## monoclinic hafnium(IV) oxide, Mo interstitial, charge -1, spin 1/2, about C1 symmetry, nucleus: Hf with 7 O at 2.12 to 2.27 Å and 1 Mo at 2.53 Å, 2.53 Å from the atom with the most spin
PBEsol on HSE06 geometries results
atomic spin population (Voronoi partitioning): -0.004 electrons

## 4H-carborundum, vacancy–H defect pair (V_Si–H_i), 4H polytype, charge -1, spin 1, on the hexagonal site of Si, about C3v symmetry, nucleus: Si with 4 C at 1.83 to 1.90 Å, 1.83 Å from the atom with the most spin, mean of 3 alike
PBEsol on HSE06 geometries results
atomic spin population (Voronoi partitioning): 0.007 electrons

## c-elemental silicon, In–O defect pair (In_Si–O_i), charge 0, spin 1/2, about Cs symmetry, nucleus: Si with 4 Si at 2.35 to 2.37 Å, 3.73 Å from the atom with the most spin, mean of 2 alike
r2SCAN on HSE06 geometries results
atomic spin population (Voronoi partitioning): 0.033 electrons

## zinc-blende Si0.5Ge0.5, C–vacancy defect pair (C_Si–V_Si), an ordered alloy, charge -1, spin 1/2, about Cs symmetry, nucleus: Si with 4 Ge at 2.39 to 2.45 Å, 2.42 Å from the atom with the most spin, mean of 2 alike
HSE06 results
remark: the ground state is unsure; may be spin-contaminated
atomic spin population (Voronoi partitioning): 0.047 electrons
N_s↑ − N_s↓ in the atom's PAW sphere: 0.003 electrons
PAW-sphere p spin population of the atom: 0.013 electrons
atomic d spin population ρ_d (PAW sphere): 0.002 electrons

## beta-trisilicon tetranitride (space group P63/m), B–P defect pair (B_Si–P_Si), charge +1, spin 1/2, about C1 symmetry, nucleus: B with 4 N at 1.56 to 1.71 Å, part of the defect, 1.71 Å from the atom with the most spin
HSE06 results
atomic spin population (Voronoi partitioning): -0.011 electrons
N_s↑ − N_s↓ in the atom's PAW sphere: -0.003 electrons
PAW-sphere p spin population of the atom: -0.012 electrons

## α-quartz silicon(IV) oxide (space group P3221), Fe substitutional on Si, charge -2, spin 2, about C2 symmetry, nucleus: Fe with 4 O at 1.95 Å, part of the defect and with the most spin
PBEsol on HSE06 geometries results
atomic spin population (Voronoi partitioning): 3.608 electrons

## indium gallium zinc oxide (InGaZnO4) (space group P2/m), Ir substitutional on Ga, Ga and Zn ordered in rows, charge +3, spin 1/2, about Cs symmetry, nucleus: Ir with 5 O at 1.79 to 2.04 Å, part of the defect and with the most spin
PBEsol on HSE06 geometries results
atomic spin population (Voronoi partitioning): 0.415 electrons

## zinc-blende GaP (space group F-43m), vacancy of P, charge +2, spin 1/2, about C3v symmetry, nucleus: Ga with 4 P at 2.35 to 2.40 Å, 3.66 Å from the atom with the most spin, mean of 6 alike
DD-PBE0 on HSE06 geometries results
remark: this charge is never the stable one
atomic spin population (Voronoi partitioning): 0.006 electrons